sodium aluminate [P41212, #92], temperature: 300 K by r²SCAN -> third-order anharmonic force in classically sampled thermal configurations as a percent of the harmonic force 16, percentage contribution of four-phonon processes to the scattering of heat-carrying phonons 13, percentage of κ_lat carried by phonon coherences 14